Q: What does optB88-vdW on rev-vdW-DF2 geometries give for an ordered monolayer of the amine C8H19N (R-NH2 → RNH2*, R = octyl) on bare Ga2O3(010) in its β phase (remark: not checked against measurements; the uncoated surface has a lower, rebuilt form; a small difference, which magnifies errors; at one density or more, includes a rearrangement of the surface)?
A: The reaction energy ΔEr per molecule inserted into the monolayer (from 1.46 to 2.91 molecules/nm², negative if downhill) is -2.2 eV and the reaction energy ΔEr per molecule inserted into the monolayer (from 2.91 to 4.37 molecules/nm², negative if downhill) is -2.3 eV.

Q: What does r2SCAN+rVV10 on rev-vdW-DF2 geometries give for an ordered monolayer of the thiol C6HF5S (R-SH → RS* + H*, R = pentafluorophenyl, H* on a surface anion) on bare monoclinic HfO2(001) substrate (remark: not checked against measurements; the surface may rebuild to a lower form; a small difference, which magnifies errors; at one density or more, includes a rearrangement of the surface)?
A: The reaction energy ΔEr per molecule inserted into the monolayer (from 2.53 to 3.79 molecules/nm², negative if downhill) is -1.7 eV.

Q: What does rev-vdW-DF2 give for an ordered monolayer of the thiol C8H18S (R-SH → RS* + ½ H2, R = octyl) on bare RuAl(110) (remark: not checked against measurements; r2SCAN+rVV10's magnetism here may be an artefact; a small difference, which magnifies errors)?
A: The reaction energy ΔEr per molecule inserted into the monolayer (from 3.19 to 3.99 molecules/nm², negative if downhill) is -2.8 eV and the reaction energy ΔEr per molecule inserted into the monolayer (from 3.99 to 5.32 molecules/nm², negative if downhill) is -1.9 eV.

Task: estimate the optB88-vdW on rev-vdW-DF2 geometries result for an ordered monolayer of the phosphonic acid C6H6F9O3P (R-PO(OH)2 → RPO3H* + ½ H2, R = 1H,1H,2H,2H-perfluorohexyl) on bare (111)-oriented aluminum surface (remark: not checked against measurements; a thicker slab binds a little more weakly; a small difference, which magnifies errors).
Answer: reaction energy ΔEr per molecule inserted into the monolayer (from 2.42 to 2.90 molecules/nm², negative if downhill) -3.5 eV and reaction energy ΔEr per molecule inserted into the monolayer (from 2.90 to 3.63 molecules/nm², negative if downhill) -4.0 eV

Q: What does r2SCAN+rVV10 on rev-vdW-DF2 geometries give for an ordered monolayer of the phosphonic acid C11H25O4P (R-PO(OH)2 → RPO3H* + ½ H2, R = 11-hydroxyundecyl) on bare (111)-oriented gold surface (remark: not checked against measurements; without the herringbone reconstruction; a small difference, which magnifies errors)?
A: The reaction energy ΔEr per molecule inserted into the monolayer (from 3.43 to 3.92 molecules/nm², negative if downhill) is -1.6 eV and the reaction energy ΔEr per molecule inserted into the monolayer (from 3.92 to 4.58 molecules/nm², negative if downhill) is -2.2 eV.

Q: What does r2SCAN+rVV10 on rev-vdW-DF2 geometries give for an ordered monolayer of the phosphonic acid C18H39O3P (R-PO(OH)2 → RPO3H* + ½ H2, R = octadecyl) on bare (111)-oriented rhodium surface (remark: not checked against measurements; a small difference, which magnifies errors)?
A: The reaction energy ΔEr per molecule inserted into the monolayer (from 3.22 to 4.02 molecules/nm², negative if downhill) is -3.9 eV and the reaction energy ΔEr per molecule inserted into the monolayer (from 4.02 to 4.60 molecules/nm², negative if downhill) is -2.9 eV.

Q: What does r2SCAN+rVV10 on rev-vdW-DF2 geometries give for an ordered monolayer of the amine C12H27N (R-NH2 → RNH2*, R = dodecyl) on bare Ag(111) (remark: not checked against measurements; a small difference, which magnifies errors; at one density or more, not every molecule is bonded to the surface)?
A: The reaction energy ΔEr per molecule inserted into the monolayer (from 4.63 to 5.56 molecules/nm², negative if downhill) is -2.1 eV.

Q: What does optB88-vdW on rev-vdW-DF2 geometries give for an ordered monolayer of the carboxylic acid C7H5F9O2 (R-COOH → RCOO* + ½ H2, R = 1H,1H,2H,2H-perfluorohexyl) on bare (111)-oriented platinum surface (remark: not checked against measurements; a small difference, which magnifies errors)?
A: The reaction energy ΔEr per molecule inserted into the monolayer (from 2.50 to 3.00 molecules/nm², negative if downhill) is -1.0 eV and the reaction energy ΔEr per molecule inserted into the monolayer (from 3.00 to 3.75 molecules/nm², negative if downhill) is -0.9 eV.